DFT results

Compound & Symmetry & Case & Functional & Remark & Result \\
\hline
BiLa$_{3}$S$_{2}$ (11$\bar{2}$0) surface & P$\bar{3}$m1, no. 164 & 8.6 Å thick & LDA (VWN) & - & electronic density of states near the Fermi level (within about 0.2 eV) 0.675 states/eV per atom \\
orthorhombic inverse perovskite Sr$_{3}$SiO (001) surface & - & 3.5 Å thick & r2SCAN+D4 & - & ionization energy 2.50 eV \\
Cu$_{3}$AgRu$_{2}$ (010) surface & Amm2, no. 38 & 6.3 Å thick & HSE06 & - & calculated bandgap 0.00 eV \\
NaAcTe2 & R-3m & (11-20) surface, 7.1 Å film & PET-MAD-S 1.6 (machine-learned potential) & - & surface energy σ 0.65 J/m² \\
GaLa$_{3}$C & C2/m, no. 12 & - & TM & doubtful: it includes the strain energy of another functional's geometry & formation energy from the elements -0.32 eV/atom \\
Pd$_{2}$LaBaSb$_{2}$ (11$\bar{2}$0) surface & P$\bar{3}$m1, no. 164 & 4.6 Å thick & WC & - & electronic density of states near the Fermi level (within about 0.2 eV) 1.282 states/eV per atom \\
AlCu$_{4}$Zr & F$\bar{4}$3m, no. 216 & Si replacing Al (Si$_{Al}$), substituted fraction x = 1/4 & r2SCAN+SOC & - & electronic density of states near the Fermi level (within about 0.4 eV) 0.571 states/eV per atom \\
Co4Pt & I4/m & (110) surface, 12.0 Å film & HSE06 & - & work function φ 3.89 eV \\
AlZn$_{2}$AgO$_{4}$ & I$\bar{4}$2m, no. 121 & N replacing O (N$_{O}$), substituted fraction x = 1/20 & PBEsol & - & substitution energy E$_{sub}$ 4.03 eV \\
Co$_{6}$Hf$_{3}$B$_{3}$Si$_{2}$Ge & Fmm2, no. 42 & - & r²SCAN & - & volume 11.7 Å³/atom \\
AlGa$_{6}$Sb$_{7}$ & Cm, no. 8 & neutral Sb on the Ga site (Sb$_{Ga}$) (site 4 of 6), 42-atom cell, μ$_{i}$ = μ$_{i}$(pure element) & r²SCAN & - & E$_{form}$ 2.12 eV \\
BaSiF6 & R-3m & (11-20) surface, 10.8 Å film & HSE06 & - & ionization energy 10.31 eV \\
Ba2PtAl & R3m & (11-20) surface, 4.4 Å film & PBEsol & doubtful & electronic density of states near the Fermi level (within about 0.2 eV) 0.612 states/eV per atom \\
Al$_{3}$InN$_{2}$As$_{2}$ (11$\bar{2}$0) surface & P3m1, no. 156 & 3.6 Å thick & r²SCAN & - & calculated bandgap 2.35 eV \\
Ga$_{2}$Ir$_{4}$ScMg & P4/mmm, no. 123 & neutral Ir on the Ga site (Ir$_{Ga}$) (site 1 of 2), 32-site supercell & optB88-vdW & - & electronic density of states near the Fermi level (within about 0.4 eV) 0.385 states/eV per atom \\
Cs$_{2}$GeBr$_{6}$ & Fm$\bar{3}$m, no. 225 & - & LDA & doubtful: it includes the strain energy of another functional's geometry & formation energy from the elements -1.43 eV/atom \\
ZrCaP$_{2}$ (11$\bar{2}$0) surface & R3m, no. 160 & 9.4 Å thick & PBEsol & - & work function φ 3.95 eV \\
NiCr2S4 & C2/m & - & PBEsol & - & minimum nearest-neighbour distance 2.288 angstrom \\
Ni$_{2}$PtCo & I4/mmm, no. 139 & - & PBEsol & - & electronic density of states near the Fermi level (within about 0.4 eV) 1.335 states/eV per atom; spin polarisation near the Fermi level -56.24 %; highest spin magnetic moment among all atomic sites 1.787 μB \\
Pt$_{7}$Mg$_{3}$ & - & (100) film, ≈14-Å-thick layer, film plane {110} in the underlying cubic frame, outermost Mg exchanged for Zn & HSE06 & - & work function φ 4.95 eV \\
CdI2-type CaI2 & P-3m1 & sheet, 2 layers & rVV10 & - & directionally averaged hole effective mass (harmonic mean) 0.560 m0 \\
ZrAu & P4/nmm & In substituting for Au, 1 in 16 & r²SCAN & - & electronic density of states near the Fermi level (within about 0.4 eV) 0.492 states/eV per atom \\
YHOSe (100) surface & P2$_{1}$/m, no. 11 & 15.4 Å thick & r2SCAN+D3(BJ)-ATM & - & EA 2.86 eV \\
SrYAgSTe2 & Cmcm & - & PET-MAD-S 1.6 (machine-learned potential) & - & polycrystalline shear modulus in the Voigt-Reuss-Hill approximation 26.70 GPa; Hill-averaged Young's modulus 67.35 GPa; isotropic Poisson ratio (VRH) 0.261; isotropic aggregate V$_{P}$ 3.822 km s⁻¹; polycrystalline transverse sound velocity 2.172 km s⁻¹; θ$_{D}$ from elastic constants 236.9 K \\
Sc$_{6}$GeSe$_{2}$S$_{3}$ & C2/m, no. 12 & neutral Se vacancy (V$_{Se}$), 36-site supercell & OFR2 & - & electronic density of states near the Fermi level (within about 0.4 eV) 0.475 states/eV per atom \\
SnGa$_{3}$V$_{12}$ & Pmmm, no. 47 & - & r²SCAN & - & a-axis length 4.824 angstrom; cell length b 4.828 angstrom; unit cell dimension c 9.511 angstrom \\
SnAl$_{2}$ZnN$_{4}$ & Pm, no. 6 & neutral Al vacancy (V$_{Al}$) (site 2 of 2), 32-site supercell & r²SCAN & - & average nearest-neighbor outward relaxation at the defect site 0.305 angstrom; largest host-atom relaxation distance 0.386 angstrom \\
Pt$_{2}$Nb$_{3}$Ti$_{4}$ & P$\bar{3}$m1, no. 164 & neutral Nb vacancy (V$_{Nb}$) (14-fold site), 36-site supercell & r²SCAN & - & electronic density of states near the Fermi level (within about 0.4 eV) 0.759 states/eV per atom \\
RuNiLaBaO$_{6}$ & I$\bar{4}$, no. 82 & - & r²SCAN & - & highest spin magnetic moment among all atomic sites 1.780 μB \\
Mo$_{2}$Zr$_{2}$C$_{3}$ (11$\bar{2}$0) surface & R3m, no. 160 & 4.7 Å thick & r2SCAN+SOC & doubtful: it includes the strain energy of another functional's geometry & surface energy σ 2.51 J/m² \\
Ag$_{2}$La$_{2}$O$_{5}$ (100) surface & C2/m, no. 12 & 6.1 Å thick & r2SCAN+D3(BJ) & - & work function φ 4.83 eV \\
GaAl$_{3}$Ni$_{4}$Mn$_{4}$Nb$_{4}$ & P$\bar{4}$3m, no. 215 & - & HSE06 & - & calculated bandgap 0.00 eV \\